Simulation summary

Crystal; Space group; System; Method; Remark; Result
tetragonal NbTaMgO6; P-421m, #113; -; PBEsol; -; "lattice parameter a 4.726 Å; c-axis lattice parameter 9.165 Å; crystal density 6.395 g/cc; mean nearest-neighbor separation 1.988 Å; shortest bond length from Nb to its first coordination sphere 1.964 Å; largest Nb–ligand distance in the first coordination shell 1.995 Å"
rhombohedral TiIn2SrO6; R32, #155; -; PBEsol; -; volume per atom 13.2 Å³ per atom
tetragonal AlAgCoTi; P4mm, #99; -3.6% biaxial (001) strain at constant perpendicular cell length; EAM (force field); doubtful: it relaxed to a cell whose proportions differ from the given one's by over 8%; "elastic strain energy 34.55 meV/atom; average in-plane stress (tensile positive) -10.53 GPa"
MgGeO3 ilmenite; -; -; LDA; -; effective mass of electrons 0.36 m0
monoclinic Sn5SbAs6; Cm, #8; in the Bi5SbAs6 lattice; PBE; -; electronic density of states near the Fermi level (within about 0.4 eV) 0.441 states/eV per atom
CoCuAl5; Cm; -; PET-OMat-S (machine-learned potential); -; volume per atom 14.3 Å³ per atom
trigonal CuLiFBr; P3m1, #156; -; HSE06; -; calculated minimum direct band gap 3.154 eV
ZnSiN2; R3m; -; PBEsol; -; "hole conductivity effective mass (directional harmonic mean) 0.595 m0; Hill-averaged shear modulus G_H 93.14 GPa; VRH Young's modulus 239.4 GPa; elastic stiffness coefficient c11 336.2 GPa; elastic stiffness coefficient c12 122.6 GPa"